{"formula": "Nb2Ru", "sg": "P-3m1", "case": "(11-20) surface, 9.0 Å film", "xc": "DFT (PBEsol)", "surface energy per unit area [J/m2]": 2.64}
{"formula": "Zr2Sn", "sg": "#140", "case": "(101) face, slab thickness = 10.9 Å", "xc": "r2SCAN meta-GGA", "electron work function [eV]": 3.60}
{"formula": "Cd5Hg2S6Se", "sg": "#44", "case": "Mn_Cd (site 3 of 5), 1 out of 10", "xc": "vdW-DF-cx", "total spin magnetic moment of the cell [μB]": 5, "max. atomic spin moment ms [μB]": 4.370}
{"formula": "LiSc2NbN4", "sg": "#42", "case": "Bi_Sc, 1 out of 8", "xc": "B3PW91", "calculated largest eigenvalue gap in the neighborhood of the Fermi level [eV]": 2.217, "calculated energy of the lowest unoccupied state relative to the highest occupied state [eV]": 2.217}